Computed values

formula & space group & theory & result \\
\hline
YScNi$_2$P$_2$ & Pmn2$_1$, No. 31 & DFT-r2SCAN & theoretical density 5.77 g/cm³; formation energy with respect to competing phases 95 meV/atom; cohesive energy 5.25 eV/atom; N(E$_F$) 0.08 per eV per atom \\
K2CaTa2O7 & I4/mmm & DFT-r2SCAN & theoretical density 5.80 g/cm³; formation energy with respect to competing phases 6 meV/atom; cohesive energy 6.27 eV/atom \\